Crystal  Symmetry  System  Theory  Remark  Result
CaGa2SiO6  P-1  F on O's site  the study of a defect in HSE06 (on r2SCAN's structures)  -  dopant donor level below the CBM (HSE06) 0.72 eV; HSE06 defect acceptor level above the VBM 4.66 eV; deepest defect transition level measured from the nearer of the VBM and CBM (HSE06) 0.72 eV
Be$_2$GeSiN$_4$  Pc  Al incorporated on the Be sublattice (AlBe)  the study of a defect in HSE06 (with r2SCAN's lattice and size correction)  -  dopant donor level below the CBM (HSE06) 1.21 eV; HSE06 defect acceptor level above the VBM 4.88 eV; deepest defect transition level measured from the nearer of the VBM and CBM (HSE06) 1.21 eV
Na$_2$YF$_5$  Cmcm  Ca incorporated on the Na sublattice (CaNa)  the study of a defect in HSE06 (with r2SCAN's lattice and size correction)  -  dopant donor level below the CBM (HSE06) 0.61 eV; deepest defect transition level measured from the nearer of the VBM and CBM (HSE06) 0.61 eV
LiMgGeO$_2$(BO$_3$)  Pbam  F incorporated on the O sublattice (FO)  the study of a defect in HSE06 (on r2SCAN+rVV10's structures)  -  dopant donor level below the CBM (HSE06) 1.16 eV; HSE06 defect acceptor level above the VBM 4.53 eV; deepest defect transition level measured from the nearer of the VBM and CBM (HSE06) 1.16 eV
aluminum arsenate  Cmmm  Si incorporated on the Al sublattice (SiAl)  a hydrogen-like model (on r2SCAN+rVV10's band mass)  a hydrogen-like estimate  dopant donor level below the CBM (HSE06) 0.04 eV; deepest defect transition level measured from the nearer of the VBM and CBM (HSE06) 0.04 eV